Calculated properties

As2GaIn2Sb(11-20) [#156], 6.5 Å film by WC => electron affinity 4.48 eV
BrIPb [#156], freestanding sheet, 1 layer by rev-vdW-DF2 (remark: doubtful) => electron affinity 4.27 eV
In3Ga3Se2Te4 [Cm], sheet, 1 layer by HSE06@PBE (remark: doubtful) => electron affinity 3.70 eV
ordered GaAs0.5Sb0.5(11-20) [#156], 6.3 Å film by DFT-PBE => electron affinity 4.47 eV
Ca3BN3 [P4/mmm], (110) surface, 10.1 Å film by optB88-vdW => electron affinity 1.76 eV
potassium iodide (KI), (001) thin film, about 10 Å thick by PBE+D3(BJ) => electron affinity 1.64 eV
w-indium(III) nitride(11-20), 3.5 Å film by DFT-PBEsol => electron affinity 4.45 eV; vs measured: InN (P63mc): electron affinity 5.8 eV
3C-gallium(III) phosphide(110), 11.7 Å film by DFT-PBEsol => electron affinity 4.22 eV; vs measured: electron affinity 3.45 eV (single crystal, (110) face, cleaved surface, approximate preliminary value, photoemission)